At the CCSD(T)//ωB97X-D3(BJ) level, the O⁻ + P(OH)2⁺ ion-pair channel of gas-phase PO(OH)2 under electron impact (remark: not checked against measurements) shows an E_th (thermochemical, 0 K) of 11.11 eV.
According to ωB97M-V with measured sublimation enthalpies and rev-vdW-DF2's formation energy of the solid, the reaction Co(tmeda)Cl2(g) + 16/3 SiH2I2(g) → CoSi2(s) + tmeda(g) + 8/3 SiI4(g) + 2/3 SiHCl3(g) + 5 H2(g) (tmeda: tetramethylethylenediamine) (remark: this method missed its lab check) has an enthalpy change of the reaction at 298 K of -1.85 eV.